Simulation summary

Crystal; Symmetry; System; Theory; V/N [Å3/atom]
Mg0.875V0.125S; Fm-3m; chemically disordered alloy; r²SCAN; 17
(Ir0.738Rh0.262)2P; Fm-3m; chemically disordered alloy; r²SCAN; 14